First-principles data

formula	space group	theory	volume [Å³ per atom]
CdZnTe2	P-3m1	DFT (LDA)	28.6